DFT results

Within PET-MAD-S 1.6 (machine-learned potential), SrSnZnSb2 (Cmc21) is found to have a wavenumber of the lowest-lying optical phonon at the Brillouin zone centre (negative if imaginary) of 42.61 cm^-1.
Within TPSS, RbClF (I4/mmm) (remark: doubtful) is found to have an orientationally averaged effective hole mass (harmonic average) of 4.817 m0.
CdTa2O6 (Imm2) was studied in MACE-MPA-0 (machine-learned potential), where its wavenumber of the lowest-lying optical phonon at the Brillouin zone centre (negative if imaginary) equals 64.06 cm^-1.
Within DFT-r2SCAN, Rh2CuTi3 (Cmmm) is found to have an E_form of -0.57 eV atom⁻¹.
Within DFT-PBEsol, SrH2PbO2BrCl (Cm) is found to have a wavenumber of the lowest-lying optical phonon at the Brillouin zone centre (negative if imaginary) of 50.47 cm^-1, a relative permittivity εr (electronic contribution, averaged over directions) of 3.937 and a n_avg (long-wavelength limit, mean over directions) of 1.984.
Within DFT-r2SCAN, Cu2Al7 (P-31m) (on the lattice of Ag2Al7) is found to have a phonon-limited electrical resistivity ρc at room temperature of 8.309 uOhm cm and an electron mean free path (EMFP) at room temperature of 10.61 nm.
Within DFT-HSE06, GaVO4 (Cmcm) is found to have a theoretical Eg^dir of 4.804 eV.
K4PtP2S8 (P-1) was studied in DFT-PBEsol, where its electron band mass equals 1.48 m0.
Nb5VMo2 (C2) (-4.5% uniaxial strain along [100], other dimensions held) was studied in DFT-r2SCAN, where its wavenumber of the lowest-lying optical phonon at the Brillouin zone centre (negative if imaginary) equals 158.7 cm^-1.
PdNi2AgSn2 (Cmmm) (+1.6% biaxial strain in the (100) plane) was studied in DFT-HSE06, where its density of states N(E) averaged over approximately EF ± 0.2 eV equals 0.419 states/eV per atom, its strain energy equals 3.780 meV atom⁻¹ and its ⟨σ∥⟩ (tension positive) equals 2.004 GPa.
Ga3AlN2P2 (Cm) (+1.5% uniaxial strain along [010]) was studied in AM05, where its average volume per atom equals 15.5 Å³ per atom.
Within MS0, InAg6Al (P-6m2) is found to have a theoretical band gap of 0.00 eV.
Within PET-MAD-S 1.6 (machine-learned potential), In2Ga2Sb3As (P3m1) is found to have an E_form of -0.20 eV atom⁻¹.
Ta3W3Li4 (Amm2) was studied in DFT-r2SCAN, where its volumetric mass density equals 11.11 g/cm3, its avg. NN distance rNN equals 2.725 Å, its lattice parameter along the a axis equals 4.656 Å, its unit-cell edge length b equals 4.659 Å, its c-axis lattice parameter equals 15.46 Å and its average distance from Ta to its 8 nearest neighbors equals 2.753 Å.
Within PET-MAD-S 1.6 (machine-learned potential), MgMoN2 (P63/mmc) is found to have an E_form of -1.10 eV atom⁻¹.
KSrRhH6 (F-43m) (+2% biaxial strain in the (110) plane) was studied in DFT-r2SCAN, where its total (electronic + ionic) dielectric constant equals 8.2.